Calculations on a surface Mo atom (bonded to 10 Mo, and to C of the adsorbate; level with the adsorbate-free surface's top heavy atom; one of 2 alike) beside the adsorbed product of the step GaMe3 → GaMe2* + Me* on adsorbate-free Mo(110) (coverage = 0.89/nm2) with r²SCAN ΔSCF on r²SCAN+rVV10 geometries (remark: its lab check passed, but had no case like this; the product may have lower forms) yield a Mo 3d5/2 BE (vs. E_F, one-point calibration to experiment) of 227.76 eV, a ΔBE(Mo 3d5/2) vs. the substrate peak of -0.14 eV, an initial-state contribution to the substrate-referenced molybdenum 3d5/2 binding-energy shift of 0.00 eV and a relaxation contribution to the Mo 3d5/2 chemical shift with respect to the substrate peak of -0.14 eV.